Q: What does PBEsol ΔSCF on r2SCAN+rVV10 geometries give for a surface Zr atom (bonded to 6 O, and to N of the adsorbate; 1.2 Å below the adsorbate-free surface's top heavy atom) beside the adsorbed product of the step O-H* + SiH(NMe2)3 → O-SiH(NMe2)2* + HNMe2 on hydroxyl-covered monoclinic ZrO2(-111) with a bridging OH density of 4.5 × 10¹⁴ cm⁻² (adsorbate coverage of 0.75 per nm²) (remark: its lab check passed, but had no case like this; its calibration, in a metal, may not carry over; the product may have lower forms; less sure for a transition metal in a compound)?
A: The core-level Zr 3d5/2 binding energy (from the vacuum level of the adsorbate-free surface, calibrated to one measured line) is 186.01 eV.